When a v_Ti^× center in LaYTiO5 [P1] (32 atoms per supercell) is calculated with PBEsol (remark: doubtful: it relaxed to a cell whose proportions differ from the given one's by over 8%), the net spin moment of the cell is 4 μB and the largest spin moment on one atom is 1.039 μB. When the (100) surface of Zn2SnSiAs4 [I-42m] (14.2 Å film) is calculated with PBEsol, the computed smallest direct gap is 0.235 eV. When S substituting for N (next to 2 Hf and 4 Y) in Y4HfN5 [I4/m] (1 in 15) is calculated with r²SCAN (remark: doubtful), the substitution energy is 0.87 eV. We ran rSCAN on the (010) surface of BaAg2GeS4 [I222] (10.3 Å film) and found that its electron affinity is 3.94 eV. When a (11-20)-oriented surface of UCu2P2 [P-3m1] (5.8-Å-thick slab) is calculated with PBEsol (remark: doubtful), the density of states within about 0.2 eV of the Fermi level is 0.993 states/eV per atom and the largest spin moment on one atom is 1.996 μB. We ran LDA on a W_Li^× center in Li2WF6 [P-31m] (27 atoms per supercell) and found that its density of states within about 0.4 eV of the Fermi level is 0.790 states/eV per atom. We ran HISS on an As_i^× center in Sr2Cu4GeAs3 [P-4m2] (30 atoms per supercell) and found that its density of states within about 0.4 eV of the Fermi level is 0.246 states/eV per atom. When a (010)-oriented surface of Tl2Se3 [C2/c] (9.4-Å-thick slab) is calculated with r²SCAN, the surface energy is 0.21 J/m2. When AgCdInS3 [Cm] is calculated with HSE06, the computed smallest direct gap is 1.263 eV. When a (001)-oriented slab of MgAs2 (approx. thickness 8 Å, Bi instead of the outermost As) is calculated with LDA, the ionization energy is 4.47 eV. We ran PBEsol on a Sb_Sn center in fluorite-type PtSn2 (on 1 of 16 sublattice sites) and found that its density of states within about 0.4 eV of the Fermi level is 0.399 states/eV per atom. When a (110)-oriented surface of VMn2As [Fm-3m] (4.0-Å-thick slab) is calculated with PET-OMat-S (machine-learned potential), the surface energy is 1.49 J/m2. When a (110)-oriented surface of MgPt2Al [P4/mmm] (8.2-Å-thick slab) is calculated with optB88-vdW, the density of states within about 0.2 eV of the Fermi level is 0.396 states/eV per atom. We ran r²SCAN on Hf2Cu3Ga [Fmmm] and found that its density of states within about 0.4 eV of the Fermi level is 0.643 states/eV per atom. When a (11-20)-oriented surface of Sr2BiI [R-3m] (7.3-Å-thick slab) is calculated with HSE06, the electron affinity is 2.92 eV. We ran HSE06 on Ni8In2P [P4/mmm] and found that its density of states within about 0.4 eV of the Fermi level is 0.377 states/eV per atom. When a Ni_Pd^× center (next to 4 Ni, 4 Pd and 4 Sn) in Pd3Ni3Sn2 [Pmmm] (32-atom cell, chemical potentials of the pure elements) is calculated with SevenNet-0 (machine-learned potential), the formation energy is 0.49 eV. When Mg6InGa5 [C2/m] is calculated with PBEsol, the lowest optical phonon at the zone centre (negative if imaginary) is 43.50 cm⁻¹. When a Si_As center (4-fold site) in Ca2Ni4PAs3 [C222] (on 1 of 9 sublattice sites) is calculated with HSE06, the density of states within about 0.4 eV of the Fermi level is 0.400 states/eV per atom. We ran PET-OMat-S (machine-learned potential) on a (100)-oriented surface of ErMn2Si2 [I4/mmm] (3.8-Å-thick slab) and found that its surface energy is 1.93 J/m2. When a Si_C center in Ta2CN [P-6m2] (on 1 of 8 sublattice sites) is calculated with MS-B86bl, the density of states within about 0.4 eV of the Fermi level is 0.542 states/eV per atom. We ran r²SCAN on a neutral Te-on-Hg antisite (site 5 of 5) in CdHg5STe5 [Cm] (36-atom cell) and found that its computed gap between filled and empty levels is 0.077 eV. We ran PBEsol on a S_Se center in a sheet of MgPSe3 (on 1 of 24 sublattice sites) and found that its electron affinity is 3.92 eV. When a (110)-oriented surface of ZrNbMn2 [P4/mmm] (4.3-Å-thick slab) is calculated with r²SCAN (remark: doubtful), the work function is 4.08 eV. When VMo2 [Cmcm] is calculated with PBEsol, the bulk modulus is 255 GPa. When a (001)-oriented surface of LaPbO2Cl [P2_1/m] (15.8-Å-thick slab) is calculated with SCAN (remark: doubtful: it includes the strain energy of another functional's geometry), the surface energy is 0.46 J/m2. We ran PBEsol on Pd2AgTe4 [I4_1/amd] and found that its density of states within about 0.4 eV of the Fermi level is 0.560 states/eV per atom. We ran r²SCAN on a (100)-oriented surface of Ni3Cu2Ga [Cmmm] (7.3-Å-thick slab) and found that its mean distance to the nearest neighbour is 2.427 Å, its distance between the film's outermost nuclei is 5.541 Å and its shortest distance between two atoms is 2.386 Å. We ran PET-MAD-S 1.6 (machine-learned potential) on a Pb_S^× center in Pb6S2SeTe3 [C2/m] (36-atom cell, chemical potentials of the pure elements) and found that its formation energy is 2.40 eV. We ran r²SCAN+D4 on a v_S^× center in AgS2 [Pa-3] (24 atoms per supercell) and found that its density of states within about 0.4 eV of the Fermi level is 0.462 states/eV per atom. We ran r²SCAN on a (110)-oriented surface of V4W3Mn [P4/mmm] (8.5-Å-thick slab) and found that its mean distance to the nearest neighbour is 2.513 Å, its distance between the film's outermost nuclei is 6.473 Å and its shortest distance between two atoms is 2.315 Å. When a v_Sb^× center (site 1 of 4) in In5Al2Sb7 [Imm2] (28-atom cell, chemical potentials of the pure elements) is calculated with HSE06 (remark: doubtful: it includes the strain energy of another functional's geometry), the formation energy is 3.06 eV.